## Sr2FeAlO6 [P4/mmm], neutral O vacancy (V(O)) (next to 1 Al and 1 Fe), 40-atom cell
r2SCAN results
density of states within about 0.4 eV of the Fermi level: 0.156 states/eV per atom
spin polarisation near the Fermi level: 19.19 %
largest spin moment on one atom: 3.026 μB

## CaAuInGa(110) slab [C2/m], 8.2 Å film
LDA results
work function: 3.32 eV

## Cr23C6 [Fm-3m], Si substituting for C, 1 in 6
LDA results
remark: doubtful: it includes the strain energy of another functional's geometry
substitution energy: 2.00 eV

## La8AsP2NS3 [C2/m]
r2SCAN results
density: 5.428 g/cm³
mean distance to the nearest neighbour: 2.839 Å
lattice constant a: 14.42 Å
lattice constant b: 8.377 Å
lattice constant c: 8.377 Å
β of the conventional cell: 124.8 °